Computed values

* α-aluminum oxide, nearest-neighbor Ca_Al–C_Al pair, charge state -2: r2SCAN (remark: such values missed their lab check, which had only other elements) defect-induced change in the 2p binding energy of one aluminum atom 2.8 Å from the center of the defect (initial-state model, relative to the perfect crystal) -0.44 eV, defect-induced change in the 2p binding energy of one aluminum atom 3.5 Å from the center of the defect (initial-state model, relative to the perfect crystal) -1.30 eV